Calculated properties

Compound & Symmetry & Case & Theory & Remark & Result \\
\hline
monoclinic SrCa₄MgO₆ & #12 & - & PBEsol & - & formation energy per atom -2.91 eV atom⁻¹ \\
tetragonal MnPdGa₂ & #123 & - & HSE06 & - & DOS near EF (about ±0.2 eV) 0.257 states/eV per atom; near-EF spin polarization 22.52 %; largest on-site spin moment 3.560 Bohr magnetons \\
half-Heusler ErNiSb & F-43m & - & r2SCAN & - & net magnetic moment μ 1.00 Bohr magnetons per atom \\
NaBeP & P4/nmm & (100) surface, 5.6 Å film & vdW-DF3-opt1 & - & surface energy 0.77 J/m^2 \\
Sc2TiPt9 & P4/mmm & neutral Pt vacancy (site 2 of 4), 24-atom cell, from the pure elements & HSE06 & doubtful: it includes the strain energy of another functional's geometry & defect formation energy 2.04 eV \\
monoclinic Ta₇VCr₂Rh₂ & #8 & - & OFR2 & doubtful: it includes the strain energy of another functional's geometry & mixing enthalpy with respect to Cmmm V₄CrRh and Cmmm Ta₄CrRh 23.19 meV per atom \\
CsFe2Se3 & Cmcm & (110) surface, 22.1 Å film & PBEsol+DMFT & - & largest screened d-shell local moment in the paramagnetic phase 1.173 Bohr magnetons; largest instantaneous d-electron local moment 2.095 Bohr magnetons; mass enhancement factor 2.508 \\
trigonal HgSnS & #156 & (11-20) surface, 9.9 Å film & LAK & - & E_vac − E_CBM 3.56 eV \\
ZnPS₃ & - & V_P⁰ center in a sheet, 30-atom cell & LDA & - & E_vac − E_VBM 5.07 eV \\
tetragonal SrCuCrAs₂ & #119 & (100) surface, 8.0 Å film & HSE06 & - & calculated bandgap energy 0.00 eV \\
Cd9AlZn14O24 & P31m & - & r2SCAN & - & unit-cell edge length a 5.776 Å; cell parameter along the c axis 22.06 Å \\
LiMnSb & P4/nmm & neutral H interstitial, 24-atom cell & PBEsol+DMFT & - & largest screened d-shell local moment in the paramagnetic phase 4.736 Bohr magnetons; largest instantaneous d-electron local moment 4.764 Bohr magnetons \\